DFT results

| Crystal | Space group | System | Theory | Remark | Result |
|---|---|---|---|---|---|
| rhombohedral CrMn$_3$S$_6$ | R$\bar{3}$, #148 | neutral F interstitial, 30-atom cell | PBEsol | - | largest shift of a host atom 0.182 Å |
| monoclinic SrGeP$_2$O$_8$ | C2/m, #12 | Sn incorporated on the Ge sublattice, 1 in 4 | PBEsol | - | substitution energy 0.01 eV |
| orthorhombic Ca$_2$Ag$_4$Al$_5$ | Fmmm, #69 | Sn incorporated on the Al sublattice (site 3 of 3), 1 in 15 | HSE12s | - | density of states within about 0.4 eV of the Fermi level 0.286 states/eV per atom |
| orthorhombic SrAg$_3$Al$_2$ | Cmcm, #63 | neutral Ag vacancy (8-fold site), 24-atom cell | r2SCAN | - | density of states within about 0.4 eV of the Fermi level 0.376 states/eV per atom |
| monoclinic MgSn$_3$Zn$_4$O$_8$ | Pm, #6 | F incorporated on the O sublattice (site 8 of 8), 1 in 16 | rVV10 | doubtful: it relaxed to a cell whose proportions differ from the given one's by over 8% | substitution energy 0.04 eV |
| CoPtSe4 | C2/m | - | SevenNet-l3i5 (machine-learned potential) | doubtful: it includes the strain energy of another functional's geometry | formation energy -0.31 eV/atom |
| Ti$_3$In$_3$Al$_2$ | - | slab cut parallel to the (10$\bar{1}$0) plane, about 13 Å thick (on the ordered crystal's own axes), with Sn for the outermost Al | PBEsol | - | mean distance to the nearest neighbour 2.770 Å; height between the outermost atoms 11.59 Å; distance from a replaced site to the nearest atom of the rest of the film 2.762 Å |
| cubic MnCoPtAl | F$\bar{4}$3m, #216 | - | r2SCAN | - | net magnetic moment 1.26 μB/atom |
| orthorhombic Fe$_2$Pt$_3$Al | Cmmm, #65 | neutral Al antisite on the Fe site (site 1 of 3), 36-atom cell | PBEsol | - | mean outward shift of the defect site's first shell of neighbours 0.019 Å; largest shift of a host atom 0.117 Å |
| tetragonal Mg$_2$Ga$_5$ | I4/mmm, #139 | neutral Ga vacancy (8-fold site), 28-atom cell | PBEsol | - | density of states within about 0.4 eV of the Fermi level 0.322 states/eV per atom |
| orthorhombic Ga$_5$AlP$_4$Sb$_2$ | Pmm2, #25 | Te incorporated on the Sb sublattice, 1 in 8 | r2SCAN+D3(BJ)-ATM | - | substitution energy 0.48 eV |
| La2Ni3Ga2 | P21/m | - | AM05 | - | density of states within about 0.4 eV of the Fermi level 0.685 states/eV per atom |
| (100) tetragonal Pt$_3$In surface | I4/mmm, #139 | 8.1 Å film | BLYP | - | density of states within about 0.2 eV of the Fermi level 0.813 states/eV per atom |
| (010) monoclinic Pb$_5$SSe$_2$Te$_2$ surface | C2/m, #12 | 4.4 Å film | r2SCAN | - | calculated band gap 1.62 eV |
| (10$\bar{1}$0) trigonal Pb$_6$Se$_5$Te surface | P$\bar{3}$m1, #164 | 7.5 Å film | PBEsol | - | ionization energy 5.05 eV |
| (11$\bar{2}$0) rhombohedral V$_3$AgS$_6$ surface | R$\bar{3}$, #148 | 8.2 Å film | HSE06 | doubtful | calculated band gap 0.38 eV |
| (001) monoclinic ScSbO$_4$ surface | P2$_1$/c, #14 | 5.3 Å film | HISS | - | electron affinity 3.85 eV |
| monoclinic La$_4$AsPSe$_2$ | C2, #5 | - | r2SCAN | - | density of states within about 0.4 eV of the Fermi level 0.406 states/eV per atom; energy of mixing from La2AsSe and La2PSe in the C2/c structure 1.698 meV/atom |
| PtNi5Al6 | Cmmm | neutral Ni vacancy (site 3 of 3), 36-atom cell | r2SCAN+rVV10 | - | density of states within about 0.4 eV of the Fermi level 0.399 states/eV per atom |
| tetragonal Ti$_{12}$PtIn$_3$ | P4/mmm, #123 | neutral Ti vacancy (site 4 of 5), 32-atom cell | HSE06 | - | density of states within about 0.4 eV of the Fermi level 0.902 states/eV per atom |
| CuTa2O6 | Imm2 | - | PBEsol | - | volume 12.0 Å³/atom |
| (10$\bar{1}$0) hexagonal Ca$_2$Ag surface | P$\bar{6}$2m, #189 | 14.1 Å film | PBEsol | doubtful | density of states within about 0.2 eV of the Fermi level 0.831 states/eV per atom |
| Y6As5S | C2/m | neutral Y vacancy (site 1 of 2), 36-atom cell, from the pure elements | PBEsol | - | formation energy 5.13 eV |
| CsKS | P4/nmm | (100) surface, 15.1 Å film | MVS | - | ionization energy 3.10 eV |